Calculated properties

crystal & space group & theory & rms displacement at 298 K (Y, a) [Å] & rms displacement at 298 K (Y, b) [Å] & rms displacement at 298 K (Y, c) [Å] & rms displacement at 298 K (Mo, a) [Å] & rms displacement at 298 K (Mo, b) [Å] & rms displacement at 298 K (Mo, c) [Å] \\
\hline
monoclinic MoYN3 & #11 & r2SCAN & 0.071 & 0.065 & 0.072 & 0.061 & 0.063 & 0.061 \\